Calculations on the reaction Si-O + H2O → Si-OH + H-O of one molecule with one Si-O bond in amorphous Al2SiO5 (at one 1.66 Å bond picked as typical, with the attacked Si bonded to 4 O, and the leaving O to 1 Si and 2 Al at angles of 106° and 116° to the bond) with rev-vdW-DF2 on r2SCAN+rVV10 geometries (remark: not checked against measurements; a learned potential made the glass; other bonds change too; the search is unsure in glasses with a metal) yield an initial-state energy (molecule next to the bond) referenced to the free gas and the bare glass of -0.78 eV.
With r2SCAN+rVV10, we obtain for the reaction Si-O + H2O → Si-OH + H-O of one molecule with one Si-O bond in organosilicate glass (SiCOH) with one methyl group to three Si (modelled as Si30C10O55H30) (at one 1.62 Å bond picked for a low transition state, with the attacked Si bonded to 4 O, and the leaving O to 2 Si at an angle of 122° to the bond) (remark: not checked against measurements; the glass is a bond-switching model) an initial-state energy (molecule next to the bond) referenced to the free gas and the bare glass of -0.42 eV.
With r2SCAN on r2SCAN+rVV10 geometries, we obtain for the reaction Si-O + NH3 → Si-NH2 + H-O of one molecule with one Si-O bond in methyl-terminated OSG (SiCOH) with Me/Si ≈ 0.67 (Si₂₇C₁₈O₄₅H₅₄ cell) (at one 1.63 Å bond picked for a low transition state, with the attacked Si bonded to 4 O, and the leaving O to 2 Si at an angle of 126° to the bond) (remark: not checked against measurements; the glass is a bond-switching model) an initial-state energy (molecule next to the bond) referenced to the free gas and the bare glass of -0.20 eV.
With rev-vdW-DF2 on r2SCAN+rVV10 geometries, we obtain for the reaction Si-CH3 + H2O → Si-OH + CH4 of one molecule with one Si-CH3 bond in hydrogenated amorphous SiC with 42 atomic percent hydrogen (simulated as Si₄₀C₄₄H₆₀) (at one 1.85 Å bond picked for a low transition state, with the attacked Si bonded to 4 C, and the leaving C to 3 H and 1 Si at angles of 105°, 111° and 116° to the bond) (remark: not checked against measurements; the glass is a bond-switching model) an initial-state energy (molecule next to the bond) referenced to the free gas and the bare glass of -0.43 eV.
Calculations on the reaction Si-O + HBr → Si-Br + H-O of one molecule with one Si-O bond in a-SiO₂ (at one 1.62 Å bond picked as typical, with the attacked Si bonded to 4 O, and the leaving O to 2 Si at an angle of 128° to the bond) with PBE0-D3(BJ) on r2SCAN+rVV10 geometries (remark: not checked against measurements; a learned potential made the glass) yield an initial-state energy (molecule next to the bond) referenced to the free gas and the bare glass of 0.65 eV.
Calculations on the reaction Si-O + H2O → Si-OH + H-O of one molecule with one Si-O bond in a-CaMgSi₂O₆ (at one 1.62 Å bond picked as typical, with the attacked Si bonded to 4 O, and the leaving O to 1 Si and 2 Ca at angles of 94° and 108° to the bond) with rev-vdW-DF2 on r2SCAN+rVV10 geometries (remark: not checked against measurements; a learned potential made the glass; other bonds change too; the search is unsure in glasses with a metal) yield an initial-state energy (molecule next to the bond) referenced to the free gas and the bare glass of 0.30 eV.
With r2SCAN on r2SCAN+rVV10 geometries, we obtain for the reaction Ti-O + NH3 → Ti-NH2 + H-O of one molecule with one Ti-O bond in a-TiO₂ (at one 1.82 Å bond picked as typical, with the attacked Ti bonded to 5 O, and the leaving O to 2 Ti at an angle of 146° to the bond) (remark: not checked against measurements; a learned potential made the glass; other bonds change too; the search is unsure in glasses with a metal) an initial-state energy (molecule next to the bond) referenced to the free gas and the bare glass of 1.39 eV.
With r2SCAN+rVV10, we obtain for the reaction B-O + H2O → B-OH + H-O of one molecule with one B-O bond in BPSG with an atomic ratio B:P:Si = 3:2:14 (modeled as Si₂₈B₆P₄O₇₅) (at one 1.37 Å bond picked as typical, with the attacked B bonded to 3 O, and the leaving O to 1 B and 1 Si at an angle of 138° to the bond) (remark: not checked against measurements; the glass is a bond-switching model) an initial-state energy (molecule next to the bond) referenced to the free gas and the bare glass of -0.59 eV.